We ran HISS on an O vacancy with added H near the interface of amorphous Al2O3 on β-Ga2O3(-201) (within non-crystalline Al2O3, 1.1 Å from interface no. 1) (remark: one site in one model; the passivant doesn't stay bonded at the defect; a nearby site is lower; a lower state of another sort isn't counted; the same calculation in HSE06 missed its lab check) and found that its ε(+3/+1) − E_VBM(β-Ga2O3) is 3.43 eV.